Computed values

With transition-state theory on r2SCAN+rVV10, we obtain for the reaction O-H* + Hf(MeCp)2Me(OMe) → O-Hf(MeCp)2(OMe)* + CH4 (Hf(MeCp)2Me(OMe) = methoxo(methyl)bis(methylcyclopentadienyl)hafnium) at a full inhibitor layer of acetylacetone (enol) (bound by Hacac + OH* → C5H7O2* + H2O; 3.3 per nm²), less one molecule per cell, on non-crystalline HfO2 with 6.7 surface OH groups per square nanometer (1.19 nm² surface unit cell, gas-phase pressure of 10 Pa) (remark: not checked against measurements; an unconfirmed saddle; one patch of a glass that a learned potential made; the separated products may be too high; with estimated vibrations) a log₁₀ of the net reaction rate per surface site (s⁻¹) at 150 °C, side reactions ignored of -18.4, a log₁₀ of the net reaction rate per surface site (s⁻¹) at 250 °C, side reactions ignored of -15.8 and a log₁₀ of the net reaction rate per surface site (s⁻¹) at 350 °C, side reactions ignored of -14.0.
Calculations on the (110) surface of CuAl (C2/m) (outer planes as cut: Al/Cu/Cu/Cu at depths of 0.0/0.2/0.6/1.0 Å, axes: 12.1 × 4.1 × 6.9 Å) with RPBE//rev-vdW-DF2 (remark: not checked against measurements) yield a surface formation energy (at mid-range chemical potentials) of 1.25 J m⁻².
Calculations on a Zn atom (bonded to 4 O; 3.05 Å from the defect) at an O vacancy (charge +2; the missing O was bonded to 3 Ga; nearest metals Ga at 1.9 Å, Ga at 1.9 Å, Ga at 2.4 Å, Zn at 2.7 Å and Zn at 3.1 Å) in amorphous phase of In-Ga-Zn-O with 1:3:2 cation stoichiometry with LAK on r2SCAN geometries (remark: such values missed their lab check; a learned potential made the glass; the sign means little, as η is near 1) yield a QCC C_Q for Zn-67 of 28.7 MHz.
Calculations on one Cl2 molecule on a suspended pristine bilayer of hexagonal SiO2 (at its physisorption site) with r2SCAN+rVV10 yield a COM–sheet midplane separation of 4.82 Å, an acute angle between the molecule's axis and the sheet's normal of 58 degrees, a net charge of the molecule from Bader analysis of 0.00 e, a minimum Cl(molecule)–O(membrane) separation of 3.10 Å, a minimum Cl(molecule)–Si(membrane) separation of 3.87 Å and a Cl-Cl bond length in the molecule of 1.982 Å.